Simulation summary

crystal	space group	method	density ρ [g/cc]	mean NN distance [Å]	lattice parameter along the a axis [Å]	mean bond length between the Cu site and its 12 nearest neighbours [Å]	expt.
Cu	Fm-3m	DFT (PBEsol)	9.337	2.519	3.562	2.519	density = 8.9 g/cm³ (fcc, 298 K), a = 3.607 Å (fcc)